Computed values

* monoclinic HfO2, Li_Hf defect, charge -3: r²SCAN (remark: such values missed their lab check, which had only other elements; the frozen core may make Hf's shifts 10 to 20% too large) ΔEB(Hf 4f) w.r.t. perfect bulk (initial-state approx., 1 atom, 3.0 Å from defect center) -0.86 eV, initial-state Hf 4f core-level shift (CLS) in binding energy vs. pristine bulk, mean over 2 atoms 3.4 Å from the defect centre -0.80 eV, initial-state Hf 4f core-level shift (CLS) in binding energy vs. pristine bulk, mean over 3 atoms 3.5 Å from the defect centre -0.68 eV